crystal & symmetry & system & theory & remark & work function [eV] \\
\hline
Ag2Al & Cm & (010) surface, 4.4 Å film & DFT (r2SCAN) & - & 4.4 \\
scandium zirconium oxide (Sc2ZrO) & P6_3/mmc, no. 194 & (10-10)-oriented surface, 13.6 Å thick film & DFT (LDA) & - & 3.1 \\
CaAg3Ga3 & P21/m & (010) surface, 10.9 Å film & hybrid DFT (HSE06) & - & 3.8 \\
yttrium ruthenium silicide (YRuSi) & P4/nmm, no. 129 & (100)-oriented surface, 10.4 Å thick film & r2SCAN+SOC & - & 3.7 \\
zirconium titanium silicide (ZrTiSi) & - & (001)-cut slab, roughly 7 angstroms thick, using the ordered phase's crystallographic axes, outermost zirconium atoms replaced by niobium & DFT (r2SCAN) & - & 4.0 \\
intermetallic Mg2IrAl3(10-10) & P6_3/mmc, no. 194 & 13.6 Å thick film & hybrid DFT (HSE06) & - & 3.8 \\
intermetallic LaAu3Al3 & - & (100)-cut slab, roughly 9 angstroms thick, using the ordered phase's crystallographic axes, outermost aluminum atoms replaced by thallium & DFT (r2SCAN) & - & 3.9 \\
SrZnGa2Sn & Imm2 & (100) surface, 8.9 Å film & r2SCAN+SOC & - & 3.9 \\
intermetallic AgCu3Au4Sn4(010) & C2/m, no. 12 & 13.1 Å thick film & DFT (r2SCAN) & doubtful: the k-mesh, or the interpolation on it, may be too coarse & 4.7 \\
intermetallic Pd2AuCu2(001) & C2/m, no. 12 & 12.9 Å thick film & WC & - & 4.6 \\
palladium silver fluoride (PdAg2F5) & C2/c, no. 15 & (100)-oriented surface, 10.0 Å thick film & GAM & doubtful & 5.7 \\
francium bismuth fluoride (Fr2BiF6) & - & (10-11)-cut slab, ~8 Å thick, indexed on the ordered crystal's axes & DFT (r2SCAN) & - & 6.3 \\
Pd3Cu2In & Cmmm & (010) surface, 6.2 Å film & DFT (PBEsol) & - & 4.7 \\
intermetallic V10Mn(100) & C2/m, no. 12 & 13.7 Å thick film & DFT (r2SCAN) & - & 3.9 \\
WOF3 & - & 2D slab & N12 & - & 5.8 \\
hafnium manganese arsenide (HfMn4As2) & P4_2/mnm, no. 136 & (100)-oriented surface, 10.4 Å thick film & DFT (PBEsol) & doubtful & 4.3 \\